DFT results

At the HISS level, a palladium dopant on a silicon site in zinc blende SiGe (space group F-43m) (ordered compound, not a random alloy, M_tot(q = +1) = 1 μB, M_tot(q = 0) = 0 μB) (remark: the same atoms are lower as another defect; the spin is unsure; a lower electronic state was found; such values missed their lab check) shows an emission width at 0 K (hole capture at charge 0) of 0.09 eV.